DFT results

C15b MgCu₄Sn
functional: r2SCAN, for the best-conducting or the mean polarisation
photon energy for an interband contribution of 1 to the imaginary permittivity (light polarized along the best-conducting direction or polarization-averaged): 0.61 eV

KSrBi₂O₆ (space group I4̄2m)
functional: r2SCAN, for the best-conducting or the mean polarisation
photon energy for an interband contribution of 1 to the imaginary permittivity (light polarized along the best-conducting direction or polarization-averaged): 1.98 eV
energy ħω_pl of the lowest plasma resonance (highest-conductivity or mean polarisation): 1.60 eV

BaLaC4 (space group I41/amd)
functional: r2SCAN, for the best-conducting or the mean polarisation
photon energy for an interband contribution of 1 to the imaginary permittivity (light polarized along the best-conducting direction or polarization-averaged): 0.33 eV
energy ħω_pl of the lowest plasma resonance (highest-conductivity or mean polarisation): 1.75 eV

BiGaO2 (space group R-3m)
functional: r2SCAN, for the best-conducting or the mean polarisation
photon energy for an interband contribution of 1 to the imaginary permittivity (light polarized along the best-conducting direction or polarization-averaged): 1.83 eV

La₂Sc₃O₇ (space group C2/m)
functional: r2SCAN, for the best-conducting or the mean polarisation
photon energy for an interband contribution of 1 to the imaginary permittivity (light polarized along the best-conducting direction or polarization-averaged): 5.21 eV
energy ħω_pl of the lowest plasma resonance (highest-conductivity or mean polarisation): 1.64 eV

Y2NS (space group R-3m)
functional: r2SCAN, for the best-conducting or the mean polarisation
photon energy for an interband contribution of 1 to the imaginary permittivity (light polarized along the best-conducting direction or polarization-averaged): 0.60 eV
energy ħω_pl of the lowest plasma resonance (highest-conductivity or mean polarisation): 2.33 eV

TiSe2 (space group R-3m), wavelength: 700, thickness: 10
functional: r2SCAN+D4, for the best-conducting or the mean polarisation
photon energy for an interband contribution of 1 to the imaginary permittivity (light polarized along the best-conducting direction or polarization-averaged): 0.41 eV

KLa2Mn2O7 (space group I4/mmm)
functional: r2SCAN, for the best-conducting or the mean polarisation
photon energy for an interband contribution of 1 to the imaginary permittivity (light polarized along the best-conducting direction or polarization-averaged): 0.33 eV

LiSrO (space group P4/nmm)
functional: r2SCAN, for the best-conducting or the mean polarisation
photon energy for an interband contribution of 1 to the imaginary permittivity (light polarized along the best-conducting direction or polarization-averaged): 2.45 eV
energy ħω_pl of the lowest plasma resonance (highest-conductivity or mean polarisation): 1.90 eV

Sb₂O₃F₃ (space group R32)
functional: r2SCAN, for the best-conducting or the mean polarisation
photon energy for an interband contribution of 1 to the imaginary permittivity (light polarized along the best-conducting direction or polarization-averaged): 3.90 eV
energy ħω_pl of the lowest plasma resonance (highest-conductivity or mean polarisation): 2.14 eV

KBaBi₂O₆ (space group Fm3̄m)
functional: r2SCAN, for the best-conducting or the mean polarisation
photon energy for an interband contribution of 1 to the imaginary permittivity (light polarized along the best-conducting direction or polarization-averaged): 2.04 eV
energy ħω_pl of the lowest plasma resonance (highest-conductivity or mean polarisation): 1.68 eV

Tb₂PBr₂ (space group P3̄m1)
functional: r2SCAN, for the best-conducting or the mean polarisation
photon energy for an interband contribution of 1 to the imaginary permittivity (light polarized along the best-conducting direction or polarization-averaged): 2.47 eV
energy ħω_pl of the lowest plasma resonance (highest-conductivity or mean polarisation): 1.72 eV

CuPdAl₂O₄ (space group R3̄m)
functional: r2SCAN, for the best-conducting or the mean polarisation
photon energy for an interband contribution of 1 to the imaginary permittivity (light polarized along the best-conducting direction or polarization-averaged): 0.62 eV

In₃SnO₆ (space group R3)
functional: r2SCAN+rVV10, for the best-conducting or the mean polarisation
photon energy for an interband contribution of 1 to the imaginary permittivity (light polarized along the best-conducting direction or polarization-averaged): 4.92 eV
energy ħω_pl of the lowest plasma resonance (highest-conductivity or mean polarisation): 1.80 eV

NaZrSe₂ (space group R3̄m)
functional: r2SCAN, for the best-conducting or the mean polarisation
photon energy for an interband contribution of 1 to the imaginary permittivity (light polarized along the best-conducting direction or polarization-averaged): 2.01 eV
energy ħω_pl of the lowest plasma resonance (highest-conductivity or mean polarisation): 1.56 eV

CaYHf₂N₄ (space group R3̄m)
functional: r2SCAN, for the best-conducting or the mean polarisation
photon energy for an interband contribution of 1 to the imaginary permittivity (light polarized along the best-conducting direction or polarization-averaged): 0.44 eV
energy ħω_pl of the lowest plasma resonance (highest-conductivity or mean polarisation): 1.78 eV